compound & space group & case & theory & remark & result & expt. \\
\hline
Mg4Se3S & P-43m & - & r²SCAN+rVV10 & - & E$_{form}$ -1.50 eV/atom & - \\
BaCu2SnS4 & P3121 & - & Boltzmann equation in r²SCAN & - & relative coherence contribution to the lattice thermal conductivity at 300 K (BTE, r2SCAN) 10.40 %; ratio of κ$_L$ in the most conductive direction to that in the least conductive at 300 K (Boltzmann transport, r²SCAN) 1.04; lattice thermal conductivity along the least conductive direction at 300 K (BTE, r2SCAN) 1.82 W/m-K; average frequency-normalised phonon broadening at 300 K at the r2SCAN level 4.2 %; orientationally averaged κ$_{lat}$ at 300 K from r2SCAN 1.87 W/m-K & - \\
Rb2AgLuF6 & P21/c & - & DFT-HSE06 & - & theoretical smallest direct band-gap energy E$_g$,dir 5.32 eV; theoretical band gap in the presence of spin-orbit coupling 5.01 eV; crystallographic density D$_x$ 5.02 g/cm3; E$_{hull}$ (compound itself excluded from the hull) -3 meV per atom & - \\
cubic double perovskite Sr$_2$AlTaO$_6$ & - & (100) surface plane & DFT-r2SCAN & - & surface formation energy 1.43 J/m² & - \\
C40 CrSi$_2$ & P6$_2$22, No. 180 & - & DFT-PBEsol & - & theoretical band gap 0.34 eV & band gap = 0.35 eV (C40, thermal gap, resistivity and Hall effect) \\
Sr(OH)2 & Pnma & - & HSE06+D3 & - & volume per atom 11.2 Å^3/atom & - \\
strontium vanadate fluorapatite (Sr$_5$V$_3$O$_{12}$F) & - & - & DFT-r2SCAN & - & total magnetic moment per atom 0.00 μB per atom & - \\
Sc11Rh4In9 & Cmmm & (110) surface & r²SCAN+rVV10 & - & surface formation energy 1.43 J/m² & - \\
Pd$_2$In & Pnma, No. 62 & (100) surface plane & DFT-r2SCAN & - & work function 4.30 eV & - \\
orthorhombic ZnSiN2 & Pna21 & - & r²SCAN+rVV10 & - & crystallographic density D$_x$ 4.94 g/cm3; E$_{hull}$ (compound itself excluded from the hull) -212 meV per atom; cohesive energy per atom 5.05 eV/atom & - \\
AlTe & P-6m2 & - & DFT-r2SCAN & - & total magnetic moment per atom 0.00 μB per atom & - \\
orthorhombic perovskite CaTiO$_3$ & - & (121) surface plane & r²SCAN+rVV10 & - & surface formation energy 1.39 J/m² & - \\
ordered In$_{0.5}$Al$_{0.5}$O & R-3m, No. 166 & - & Boltzmann equation in r²SCAN & - & relative coherence contribution to the lattice thermal conductivity at 300 K (BTE, r2SCAN) 0.43 %; mean ratio of phonon line width to phonon frequency at 300 K (DFT-BTE, r2SCAN) 0.98 % & - \\
Tl$_2$Cu$_2$SnTe$_4$ & Ibam, No. 72 & (001) surface plane & r²SCAN+rVV10 & perhaps lowered by a distortion & surface formation energy 0.30 J/m² & - \\
CaTa$_2$N$_4$ & Ama2, No. 40 & - & DFT-r2SCAN & - & bulk modulus 154 GPa & - \\
WNi8 & I4/mmm & - & r²SCAN+rVV10 & - & resistivity × mean free path (ρλ) 9.5 10⁻¹⁶ Ω m²; ρ × λ (best axis) 8.2 10⁻¹⁶ Ω m²; ρ$_{0λ}$ along the worst transport axis 10.3 10⁻¹⁶ Ω m²; transport spin polarization (negative if minority spins dominate) 2 % & - \\